First-principles data

With r2SCAN+rVV10, we obtain for the InBr(010)/cubic PbTiO3(100) interface a work per unit area to separate the interface into two free surfaces of 0.517 J m⁻², a shortest interfacial contact distance of 2.58 Å and an interfacial dipole energy of -0.106 eV.
Calculations on the Al(111)/HfGe2(021) interface with r2SCAN+rVV10 yield a work per unit area to separate the interface into two free surfaces of 1.62 J m⁻², a shortest interfacial contact distance of 2.45 Å and a Φ(Al) − Φ(HfGe2) of -0.537 eV.
With r2SCAN+rVV10, we obtain for P63/mmc NiSb(10-10) on C2/m Hf2Te(001) a work per unit area to separate the interface into two free surfaces of 1.16 J m⁻², a shortest interfacial contact distance of 2.86 Å and a Φ(NiSb) − Φ(Hf2Te) of 1.24 eV.
With r2SCAN+rVV10, we obtain for the PdAs2(110)/PdCoO2(01-12) interface a work per unit area to separate the interface into two free surfaces of 1.43 J m⁻², a shortest interfacial contact distance of 2.20 Å and a Φ(PdAs2) − Φ(PdCoO2) of -0.274 eV.